{"compound": "HF-modified H-Si(111) (originally one H on each top Si, 5.2 HF/nm² added)", "system": "recoil ejection of F from the surface, kick along the outward normal to the F atom, which has 1 F-Si bond to the surface and is outermost, 1.15 nm² cell at 0 K, one trajectory after a recoil of 8.741 eV", "method": "r2SCAN molecular dynamics", "magnetic moment within the F's atomic spheres (at 71.68 fs) [μB]": 0.57}
{"compound": "initially bare Ge(100), with buckled dimers (p(2×2)), then modified (added HF: 4.7 per nm²)", "system": "recoil ejection of F from the surface, kick along the outward normal to the F atom, which has 1 F-Ge bond to the surface and is outermost, 1.28 nm² cell at 0 K, one trajectory after a recoil of 5.554 eV", "method": "r2SCAN molecular dynamics", "magnetic moment within the F's atomic spheres (at 7.55 fs) [μB]": 0.00, "magnetic moment within the F's atomic spheres (at 16.39 fs) [μB]": 0.00, "magnetic moment within the F's atomic spheres (at 26.89 fs) [μB]": 0.34, "magnetic moment within the F's atomic spheres (at 40.39 fs) [μB]": 0.45, "magnetic moment within the F's atomic spheres (at 55.39 fs) [μB]": 0.50}